B1 Ba1 Na1 O3 [C2/m] by HSE06 => theoretical band gap E_g 5.56 eV